formula, symmetry, method, resistivity ρ at 300 K [micro-ohm cm], lab value
hexagonal intermetallic Ni3In2Ga, #187, GGA-PBEsol, 8.4, -
Sc3GaN, Pm-3m, r²SCAN, 22.1, -
hexagonal lithium copper phosphide (Li2CuP), #194, r²SCAN, 29.1, -
tetragonal scandium nickel silicide (ScNi2Si2), #139, r²SCAN, 16.0, -
tetragonal SrRhGeH, #129, r²SCAN, 28.6, -
B2 RhGa, -, r²SCAN, 12.8, -
tetragonal intermetallic RhIr3Al4, #123, GGA-PBEsol, 4.9, -
tetragonal RbK3BH4, #115, r²SCAN, 16.5, -
Zr2PTe2, P-3m1, r²SCAN, 53.9, -
Li3IrH2, P-3m1, GGA-PBEsol, 19.5, -
hexagonal nickel indium antimonide (Ni2InSb), #187, r²SCAN, 7.5, -
orthorhombic intermetallic CaCu, #63, GGA-PBEsol, 8.8, -
hexagonal ruthenium boride (Ru3B5), #187, r²SCAN, 13.3, -
tetragonal intermetallic BaAgSn3, #107, r²SCAN, 20.7, -
TiAl3-type Pd3In, I4/mmm, r²SCAN, 4.5, -
cubic intermetallic RhPtBe2, #225, GGA-PBEsol, 2.7, -
orthorhombic CaLaSi2H2, #38, GGA-PBEsol, 34.0, -
hexagonal tantalum carbide (TaC), #194, GGA-PBEsol, 18.9, "TaC (cubic (A1), Fm-3m): resistivity 25 μΩ cm"
cubic intermetallic LiMgPd2, #225, r²SCAN, 3.0, -
hexagonal platinum tin antimonide (Pt2SnSb), #187, r²SCAN, 14.9, -
YSe, R3m, r²SCAN, 59.9, -
tetragonal intermetallic ZrNiAl5, #123, r²SCAN, 17.9, -
trigonal Y2PBr2, #164, r²SCAN, 32.3, -
YRu2Ga2B, P4/mmm, r²SCAN, 25.3, -